First-principles data

Pt replacing Cu (site 2 of 2) in Cu3Ni3Sn2 [Pmm2] (on 1 of 12 sublattice sites) was studied in PBE (remark: doubtful: it includes the strain energy of another functional's geometry), where its substitution energy equals -0.6 eV.
As replacing Te in AuCsTe [Pmma] (doped at 1 in 8, biaxially strained by -2.4% in the (001) plane) was studied in PET-OMat-S+D3(BJ) (machine-learned potential), where its substitution energy equals 1.3 eV.
Within PBEsol, Te replacing Sb in In3P2Sb [P3m1] (on 1 of 4 sublattice sites) (remark: doubtful) is found to have a substitution energy of -0.2 eV.
Bi replacing W in ordered W0.5Mo0.5STe [P3m1] (on 1 of 4 sublattice sites) was studied in PBE (remark: doubtful: it includes the strain energy of another functional's geometry), where its substitution energy equals 3.9 eV.
Within PET-MAD-S 1.6 (machine-learned potential), Si replacing P (site 2 of 2) in ordered AlP0.5Sb0.5 [Ima2] (on 1 of 8 sublattice sites) is found to have a substitution energy of 1.8 eV.
Within vdW-DF2, Au replacing Ni in CaF2-type nickel disilicide (on 1 of 8 sublattice sites) (remark: doubtful: it includes the strain energy of another functional's geometry) is found to have a substitution energy of 2.4 eV.
Within PBE, Se replacing Te in GeTeZr [P4/nmm] (on 1 of 8 sublattice sites) is found to have a substitution energy of -0.6 eV.
Within PET-MAD-S 1.6 (machine-learned potential), In replacing Mo in ordered W0.5Mo0.5OS [P-6m2] (-1% biaxial strain in the (0001) plane (indexed on the ordered cell), 1 in 4) (remark: doubtful: it includes the strain energy of another functional's geometry) is found to have a substitution energy of 3.8 eV.
Bi substituting for Ta (next to 3 S and 3 Se) in TaWS2Se2 [P3m1] (1 in 6) was studied in PBE+D3(BJ), where its substitution energy equals 4.6 eV.
Within RPBE, Au substituting for Cd in ZnCdGe2P4 [I-4] (1 in 4) (remark: doubtful: it includes the strain energy of another functional's geometry) is found to have a substitution energy of 1.0 eV.
Si replacing N (site 3 of 8) in Ga3N8V3 [Pm] (on 1 of 16 sublattice sites) was studied in PET-OMat-S (machine-learned potential), where its substitution energy equals 1.2 eV.
Si substituting for Ga in AlGa3P4 [P-43m] (1 in 12) was studied in r2SCAN, where its substitution energy equals 1.7 eV.